DFT results

NbWS3Se [P1], neutral Nb-on-W antisite (next to 3 S and 3 Se), 24-atom cell by r²SCAN+D3(BJ) → mean outward relaxation of the nearest neighbours around the defect 0.039 Å, largest host-atom relaxation distance 0.074 Å
MgCdZn4O6 [P2/m, monoclinic], neutral antisite cadmium on the zinc sublattice (site 2 of 2), 24-atom supercell by GGA-PBEsol → mean outward relaxation of the nearest neighbours around the defect 0.105 Å, largest host-atom relaxation distance 0.111 Å